{"formula": "monoclinic HfO2", "sg": "P21/c", "case": "Al on Hf's site next to Si on Hf's site, charge 0, spin 1/2, about C1 symmetry, nucleus: Hf with 7 O at 2.02 to 2.29 Å, 2.15 Å from the atom with the most spin", "xc": "PBEsol on HSE06 geometries", "remark": "a lower, rearranged state exists", "N↑ − N↓ in the atom's Voronoi cell [electrons]": -0.001}